## CaMnSb2 (P4/nmm)
r²SCAN+rVV10 results
heat of formation: -0.7 eV/atom